compound	case	method	remark	result
low-cristobalite SiO2(101) (single-silanol coverage: 4.9 nm⁻²)	band of the Mo-C stretch of CH2 bonded to C and Mo (one mode per cell) at the reacting site after the step O-MoCl4* + BEt3 → O-MoEtCl3* + BEt2Cl (earlier: MoCl5 binds at O-H and loses Cl as HCl), simulation cell of 1.6 nm²	r2SCAN+rVV10	such values missed their lab check in r2SCAN+rVV10; the product may have lower forms	harmonic frequency ω 521 1/cm; vibrational wavenumber in the harmonic approximation with hydrogen exchanged for deuterium 473 1/cm
otherwise H-passivated Ge(001)-2×1 surface	reaction SiH2Cl2(g) → SiH2Cl* + Cl* (dissociative adsorption; SiH2Cl goes to the Ge atom and Cl to the B atom) at the two atoms of one dimer (bare Ge and bare B), surface supercell of 2.56 nm²	HSE06-D3(BJ)//r2SCAN+rVV10 with a ωB97M-V cluster correction	r2SCAN+rVV10 missed its lab check on barriers	barrier height referenced to the adsorbed state 0.65 eV; TS energy vs. separated reactants 0.15 eV; overall barrier height, largest energy difference between any state and a later, higher one 0.65 eV
Si–Sb bond cleavage in SiH2(OH)–SbH2 (cluster model of Sb-doped Si) by aqueous NH2O⁻	associative pathway, 3 additional explicit waters, etchant concentration 1 mol/L	B3LYP-D4/C-PCM	this method missed its lab check	Gibbs free energy increase at 25 °C between the two points that define the ωB97M-V barrier 49.8 kJ mol⁻¹
the reaction CH3CHNCH3* → CH3CNCH3* + H* on Al/Cu-terminated η2-CuAl(001) (axes b < c < a)	-	optB88-vdW//rev-vdW-DF2	not checked against measurements	reaction energy at infinite separation of the adsorbed species 0.11 eV